Computed values

crystal  symmetry  system  functional  computed band gap [eV]
monoclinic ZrNbSe3Te  Pm, No. 6  +3% biaxial strain parallel to (001)  r2SCAN+rVV10  0.00
Ta4Pt5Pd  P4/mmm  +1.5% uniaxial strain along [100]  HSE06  0.00